Simulation summary

With r2SCAN+rVV10, we obtain for the interface between Sn (100) and MnP-type PtSi (011) a work of separation of 1.61 J/m², a work of adhesion (at most twice the metal's surface energy) of 1.19 J/m², a contact angle of 0 degrees and a spacing of 2.07 Å.